r²SCAN predicts that Ti at the (11-22)[1-100] symmetric tilt boundary in hexagonal close-packed Ru (substituting for Ru, 1.06 solute atoms per nm²) has a shortest Ti-Ru distance of 2.64 Å, a Bader charge of the Ti solute of 1.46 e and an expansion normal to the boundary, relative to the clean one of 0.01 Å.
r²SCAN gives titanium on the Ru sublattice at the Σ3 (111)[1-10] symmetric tilt grain boundary in RuAl with the CsCl structure (1.62 solute atoms per nm²) a shortest Ti-Ru distance of 2.27 Å, a shortest Ti-Al distance of 2.65 Å, a Bader charge of the Ti solute of 1.18 e and an expansion normal to the boundary, relative to the clean one of 0.02 Å.